With LAK on r2SCAN geometries, we obtain for an O atom (bonded to 3 In and 1 Ga at 1.94 to 2.46 Å) in a-InGaZnO (In:Ga:Zn = 1:2:1) (non-defective cell, melt-quench realization 4) (remark: such values missed their lab check; a learned potential made the glass) an oxygen-17 quadrupolar coupling C_Q of 2.63 MHz.
With optB86b-vdW on r2SCAN geometries, we obtain for vacancy-mediated indium diffusion in nickel monoaluminide (NiAl) in Pm-3m (Al-site substitutional–vacancy pair, vacancy also on the Al site) (remark: not checked against measurements; an upper bound; activation energies built on it missed their lab check) a migration energy for three-dimensional diffusion of 1.99 eV and a maximum saddle-point energy of the dopant-moving jumps, with the lowest dopant–vacancy pair as zero of 1.52 eV.